{"formula": "wurtzite-type AlN with lithium substituted on 4.17% and vanadium on 4.17% of the cation sites", "case": "stress-free, one quasi-random Al44Li2V2N48 cell", "xc": "DFT-LDA", "remark": "the same calculation in r2SCAN+rVV10 missed its lab check", "kt² [%]": 9.1}